DFT results

1. monoclinic Nb2V4Co3N3 [C2/c, No. 15]: r²SCAN ρλ along the worst axis 28.4 ×10⁻¹⁶ Ω m², spin polarisation of the current 18 %
2. trigonal ordered Sr0.5Ca0.5CuGe [P-3m1, No. 164]: r²SCAN ρλ along the worst axis 52.2 ×10⁻¹⁶ Ω m², spin polarisation of the current -4 %
3. orthorhombic TiRhPdAu [Pmmm, No. 47]: r²SCAN ρλ along the worst axis 44.7 ×10⁻¹⁶ Ω m²
4. orthorhombic Ca2Ni5Cu5 [Pmmm, No. 47]: r²SCAN ρλ along the worst axis 23.7 ×10⁻¹⁶ Ω m²
5. TaNbMo [I4mm]: r²SCAN ρλ along the worst axis 11.0 ×10⁻¹⁶ Ω m²
6. tetragonal CoRhSn4 [I4/mcm, No. 140]: r²SCAN ρλ along the worst axis 35.2 ×10⁻¹⁶ Ω m²
7. hexagonal CaNi3Ge2 [P6_3/mmc, No. 194]: r²SCAN ρλ along the worst axis 61.9 ×10⁻¹⁶ Ω m²
8. orthorhombic AgZn [Cmcm, No. 63]: r²SCAN ρλ along the worst axis 10.4 ×10⁻¹⁶ Ω m²